* TiCd₂Sn in P4/mmm: GGA-PBEsol Debye characteristic temperature from elastic data 273.9 K
* GeSi₅C₂ in Amm2, keeping the SnSi₅C₂ lattice: r²SCAN N(E) within ~0.2 eV of EF 0.187 states/eV per atom
* Ge₃Si₁₁ in R3m, uniaxial strain ∥ [1-100]: +1.6%: r²SCAN strain energy Es 2.727 meV per atom, uniaxial stress σ (positive in tension) 2.642 GPa
* MgCdAl₄O₈ in F-43m: GGA-PBEsol (remark: doubtful) lattice thermal conductivity at 300 K, averaged over x, y and z 12.20 W/mK, average lattice thermal conductivity of the isotopically pure crystal at 300 K 12.41 W/mK
* Ca₄N₂ClI in P-6m2, uniaxial strain ∥ [11-20]: -1%: GGA-PBEsol atomic volume 20.1 Å³/atom
* SnSi₇C₈ in R3m: HSE06 CBM effective mass 0.48 m₀
* Ti₃Pt₃Ge₂Si in I-4m2: r²SCAN (remark: doubtful) CBM effective mass 0.56 m₀
* half-Heusler TaIrGe, (110)-plane biaxial strain: -2%: r²SCAN (remark: without LO-TO splitting) highest optical phonon frequency at Γ 225 cm⁻¹
* Hf₅S in C2/m: LDA (remark: doubtful: it includes the strain energy of another functional's geometry) E_f -0.32 eV atom⁻¹
* Na₂SiSeO₆ in R3, keeping the Na₂SiTeO₆ lattice: r2SCAN+D3(BJ) static relative permittivity 8.9
* BaAl₂Cd₂ in I4/mmm: HSE06 (remark: without LO-TO splitting) highest optical phonon frequency at Γ 197 cm⁻¹
* Ti₃Ir₂PdAl₃ in P-62m: SevenNet-l3i5 (machine-learned potential) (remark: without LO-TO splitting) highest optical phonon frequency at Γ 324 cm⁻¹
* TaWMo₂S₈ in P3m1, (0001)-plane biaxial strain: +0.5%: r2SCAN+D3(BJ) (remark: without LO-TO splitting) highest optical phonon frequency at Γ 462 cm⁻¹
* RbLiWO₄ in I-4: LDA compression modulus 33 GPa
* Ga5As4Sb in R3m, at 1.5 GPa: r²SCAN a-axis lattice constant 4.046 Å, lattice constant c 49.59 Å, density 5.457 g cm⁻³, ⟨dNN⟩ 2.452 Å, shortest Ga–neighbor distance in the first coordination shell 2.428 Å, maximum first-shell Ga–neighbour separation r_max 2.624 Å
* Sc3Rh2 in P-3m1, on the lattice of Sc3Pt2: r²SCAN ⟨dNN⟩ 2.793 Å, average of the 11 shortest interatomic distances from the Rh site 2.911 Å
* Ag₂HgSnSTe₃ in Cm, external pressure of 6 GPa: PET-OMat-S (machine-learned potential) (remark: without LO-TO splitting) highest optical phonon frequency at Γ 328 cm⁻¹
* Hg₅Se₂Te₃ in I-4m2: GGA-PBEsol compression modulus 45 GPa
* MgAg₂Al₂ in C2/m, external pressure of 3 GPa: r2SCAN+rVV10 N(E) within ~0.2 eV of EF 0.234 states/eV per atom
* MgAu₂SnTe₄ in I-4: HSE06 (remark: doubtful: it includes the strain energy of another functional's geometry) E_f -0.35 eV atom⁻¹
* NiCoS2 in P-4m2: HISS net spin moment 0.25 μB/atom
* Co₃NiMn₄ in Im-3m: r²SCAN atomic volume 11.7 Å³/atom
* SrCaCd₂ in Amm2: r²SCAN N(E) within ~0.2 eV of EF 0.840 states/eV per atom, ⟨vF⟩ 4.401 10⁵ m/s, isotropically averaged Drude plasma energy 4.254 eV, directionally averaged resistivity–mean free path product 15.48 10⁻¹⁶ Ω m²
* PdCuGa₂ in P4/mmm: rMS-RPBEl (remark: doubtful: it relaxed to a cell whose proportions differ from the given one's by over 8%) N(E) within ~0.2 eV of EF 0.220 states/eV per atom, ⟨vF⟩ 10.62 10⁵ m/s